YAsOCl (space group P-3m1)
functional: r2SCAN+rVV10
V/N: 21.2 A^3/atom

CsCrTe2 (space group R3m)
functional: r2SCAN
V/N: 32.9 A^3/atom

BaNi2O6 (space group P-31m)
functional: r2SCAN+U
V/N: 13.1 A^3/atom

K2MnF4 (space group I4/mmm)
functional: r2SCAN+U+rVV10
V/N: 16.1 A^3/atom